Task: estimate the r2SCAN+rVV10 result for C12H13N3O5 [P-1].
Answer: effective mass of electrons 6.10 m0

Q: What does DFT (r2SCAN) give for monoclinic Gd₃Al₄AmO₁₂ [Pm]?
A: The effective mass of electrons is 8.00 m0.